DFT results

Calculations on Ni/Si-terminated NiSi(010) with one Si atom 1.6 Å below the surface replaced by Al (indexed with b < a < c) with rev-vdW-DF2 yield a z(Al) − z(top atoms of clean surface) of -1.63 Å, a distance of Al from the ideal lattice position of 0.10 Å, a minimum Al–Ni interatomic distance of 2.34 Å, a minimum Al–Si interatomic distance of 2.64 Å, an AIM atomic charge q_Al of 1.81 e and a maximum host-atom displacement of 0.17 Å.
Calculations on Al substituting for one Ru atom 3.9 Å beneath the stepped Ru(101̄5) surface with rev-vdW-DF2 yield a z(Al) − z(top atoms of clean surface) of -3.86 Å, a distance of Al from the ideal lattice position of 0.03 Å, a minimum Al–Ru interatomic distance of 2.66 Å, an AIM atomic charge q_Al of 1.84 e and a maximum host-atom displacement of 0.05 Å.
With rev-vdW-DF2, we obtain for a single Al-for-Rh substitution in the uppermost atomic plane of Rh(100) a z(Al) − z(top atoms of clean surface) of 0.01 Å, a distance of Al from the ideal lattice position of 0.01 Å, a minimum Al–Rh interatomic distance of 2.65 Å, an AIM atomic charge q_Al of 1.48 e and a maximum host-atom displacement of 0.02 Å.